DFT results

compound & space group & case & theory & remark & result \\
\hline
trigonal TiSnPtS$_{6}$ & P3m1, trigonal & with the lattice vectors of TiSnPtSe$_{6}$ & rVV10 & - & lowest q = 0 optical phonon frequency ν$_{opt}$ (minus sign if imaginary) -133.2 1/cm \\
monoclinic NiTi & - & +2% [100] uniaxial strain & HSE06 & without LO-TO splitting & ω$_{max}$(Γ) 258 1/cm \\
tetragonal LuNi$_{2}$Si$_{2}$ & I4/mmm, tetragonal & +1% [100] uniaxial strain & HSE06 & - & mean atomic volume 14.4 A^3/atom \\
tetragonal Pt$_{4}$Pd$_{3}$Si & I4/mmm, tetragonal & [110]–[001] shear strain: +3.38% & rev-vdW-DF2 & - & calculated E$_{g}$ 0.00 eV \\
tetragonal W$_{2}$C (tungsten semicarbide) & I4/mcm, tetragonal & - & PBEsol & - & lowest q = 0 optical phonon frequency ν$_{opt}$ (minus sign if imaginary) 87.94 1/cm \\
hexagonal WSeS (tungsten sulfide selenide) & P$\bar{6}$m2, hexagonal & periodic 2/2 multilayer & rVV10 & - & highest phonon frequency at q = 0 for the cell used in the calculation 403.4 1/cm \\
rhombohedral Mg$_{2}$AlNbO$_{6}$ & R3, rhombohedral & - & HSE06 & - & calculated minimum direct band gap 5.629 eV; direction-averaged hole mass m$_{h}$ (harmonic mean) 1.596 m0 \\
tetragonal SrS$_{2}$ (strontium disulfide) & I4/mcm, tetragonal & P = 1.5 GPa & HSE12 & - & mean atomic volume 23.2 A^3/atom \\
trigonal ZrPt$_{2}$SSe$_{5}$ & P3m1, trigonal & +2.25% [0001] uniaxial strain & LDA+SOC & - & N(E) within ~0.2 eV of E$_{F}$ 0.144 states/eV per atom \\
tetragonal Cs$_{2}$K$_{2}$AuCl$_{3}$ & P4/mmm, tetragonal & - & r2SCAN & - & conduction-band effective mass 0.75 m0 \\
In3Sc2Au2Zn & P-4m2 & - & SevenNet-l3i5 (machine-learned potential) & - & incompressibility 77 GPa \\
tetragonal Pd$_{2}$Ni$_{4}$ZnCd$_{5}$ & I4/mmm, tetragonal & P = 1.5 GPa & PBEsol & without LO-TO splitting & ω$_{max}$(Γ) 240 1/cm \\
SrZnO2 & R-3m & - & LDA & - & lowest q = 0 optical phonon frequency ν$_{opt}$ (minus sign if imaginary) 117.4 1/cm \\
YScAuAg & F-43m & - & HSE06 & - & calculated E$_{g}$ 0.00 eV \\
monoclinic BiSO$_{3}$F & P2$_{1}$/m, monoclinic & - & RS-DDH & - & calculated E$_{g}$ 5.58 eV \\
trigonal InAl$_{2}$P$_{2}$As & P3m1, trigonal & +4.5% equibiaxial strain in (10$\bar{1}$0) & PBEsol & - & mean atomic volume 24.2 A^3/atom \\
trigonal Al$_{2}$B$_{6}$N$_{5}$P$_{3}$ & P3m1, trigonal & -4.5% equibiaxial strain in (0001) & r2SCAN & - & strain energy per atom 67.76 meV/atom; average in-plane stress (σ$_{xx}$ + σ$_{yy}$)/2 (tensile > 0) -26.36 GPa \\
rhombohedral GaAl$_{3}$AsSb$_{3}$ & R3m, rhombohedral & -3% [1$\bar{1}$00] uniaxial strain & PBEsol0 & - & calculated minimum direct band gap 1.385 eV \\
trigonal TiV$_{2}$WN$_{4}$ & P3m1, trigonal & - & r2SCAN & doubtful & ρ(300 K) 44.6 μΩ·cm \\
tetragonal Lu$_{2}$MoO$_{6}$ & I$\bar{4}$2m, tetragonal & - & HSE06 & - & heat of formation -2.93 eV/atom \\
Pb3Zn2Se5 & C2/m & on the lattice of Pb3Zn2S5 & HSE06 & - & calculated E$_{g}$ 0.62 eV \\
rhombohedral Sn$_{2}$Ge$_{2}$STe$_{3}$ & R3m, rhombohedral & - & r2SCAN & - & mean atomic volume 28.7 A^3/atom \\
rhombohedral NaCa$_{2}$CsCl$_{6}$ & R3, rhombohedral & - & PBEsol & doubtful & direction-averaged hole mass m$_{h}$ (harmonic mean) 2.324 m0 \\
trigonal BaCa$_{2}$P$_{2}$ & P$\bar{3}$m1, trigonal & - & r2SCAN & - & mean atomic volume 30.9 A^3/atom \\